Simulation summary

With r2SCAN meta-GGA, we obtain for In1 Pb1 Pd6 [No. 225] a formation energy from the elements of -0.39 eV atom⁻¹. With r2SCAN+U, we obtain for Mn1 O5 Sr4 [No. 31] a formation energy from the elements of -2.81 eV atom⁻¹. Calculations on Gd2 Ge1 Mo1 O8 [No. 82] with r2SCAN meta-GGA yield a formation energy from the elements of -2.86 eV atom⁻¹. With r2SCAN meta-GGA, we obtain for HgSb [Pbca] a formation energy from the elements of 0.03 eV atom⁻¹. Calculations on O4 Ru2 Zn1 [No. 227] with r2SCAN meta-GGA yield a formation energy from the elements of -1.12 eV atom⁻¹. Experiment gives GeF2 (P212121) a formation enthalpy of -157.35 kcal/mol, or -2.2745 eV/atom (298 K). Calculations on GeF2 [Pnma] with r2SCAN+rVV10 yield a formation energy from the elements of -2.15 eV atom⁻¹. With DFT (PBE), we obtain for PrRe4Si2 [Cmmm] a formation energy from the elements of -0.41 eV atom⁻¹. Calculations on Cs7Ba2Ni [C2/m] (no spin) with r2SCAN meta-GGA yield a formation energy from the elements of 0.07 eV atom⁻¹. Calculations on C1 F1 N1 Si2 [No. 29] with r2SCAN+rVV10 yield a formation energy from the elements of -1.39 eV atom⁻¹. With r2SCAN+D4, we obtain for C2 Cl2 La4 Te1 [No. 164] a formation energy from the elements of -1.37 eV atom⁻¹. Calculations on Cl7 Cs1 Mn1 Re1 [No. 156] with r2SCAN+U yield a formation energy from the elements of -1.36 eV atom⁻¹. With DFT (PBE), we obtain for Ba1 Br6 Na1 Sc1 [No. 163] a formation energy from the elements of -1.85 eV atom⁻¹. Calculations on RbBiO2 [C2/c] with r2SCAN+rVV10 yield a formation energy from the elements of -1.51 eV atom⁻¹. With HSEsol, we obtain for Ba1 O6 Sr2 Te1 [No. 146] a formation energy from the elements of -2.46 eV atom⁻¹. Calculations on B1 La1 Pt3 [No. 99] with DFT (PBE) yield a formation energy from the elements of -0.89 eV atom⁻¹. Calculations on Ni1 Pd3 S4 [No. 84] with r2SCAN meta-GGA yield a formation energy from the elements of -0.48 eV atom⁻¹. Calculations on F12 K2 Ti3 [No. 107] with r2SCAN+U yield a formation energy from the elements of -3.52 eV atom⁻¹. Calculations on Cs1 Cu1 Mn2 Sb2 [No. 107] with r2SCAN+rVV10 yield a formation energy from the elements of -0.28 eV atom⁻¹. With r2SCAN+U, we obtain for Fe1 O8 Rb1 Se2 [No. 147] a formation energy from the elements of -1.24 eV atom⁻¹. Calculations on SrMgP2Se6 [Pc] with r2SCAN+rVV10 yield a formation energy from the elements of -0.88 eV atom⁻¹. With r2SCAN+rVV10, we obtain for Al1 Ba2 Se5 Y1 [No. 11] a formation energy from the elements of -1.96 eV atom⁻¹. With r2SCAN meta-GGA, we obtain for Cu1 F4 Pb1 [No. 140] a formation energy from the elements of -2.21 eV atom⁻¹. With r2SCANh, we obtain for As4 Ra2 Rb4 Sn1 [No. 9] a formation energy from the elements of -0.80 eV atom⁻¹. With r2SCAN meta-GGA, we obtain for Ni2 P1 Sn1 [No. 62] a formation energy from the elements of -0.40 eV atom⁻¹. Calculations on Ag1 F8 Pb1 [No. 10] with r2SCAN meta-GGA yield a formation energy from the elements of -1.44 eV atom⁻¹. With HSE06 hybrid DFT, we obtain for Ca1 O4 Si1 Sr1 [No. 14] a formation energy from the elements of -3.12 eV atom⁻¹. Calculations on Br3 In1 Mn1 [No. 62] with r2SCAN+U yield a formation energy from the elements of -1.07 eV atom⁻¹. Calculations on F6 Na2 Np1 [No. 150] with r2SCAN+rVV10 yield a formation energy from the elements of -3.62 eV atom⁻¹. Calculations on K2NiF5 [P4/mmm] with r2SCAN+U yield a formation energy from the elements of -2.57 eV atom⁻¹. Calculations on Heusler ScCu2Ga [Fm-3m] with DFT (PBE) yield a formation energy from the elements of -0.38 eV atom⁻¹. Calculations on Hf2TaPt3Sn3 [I-4m2] with DFT (PBE) yield a formation energy from the elements of -0.71 eV atom⁻¹. With DFT (PBE), we obtain for Al3 Li5 Si4 Y2 [No. 71] a formation energy from the elements of -0.31 eV atom⁻¹.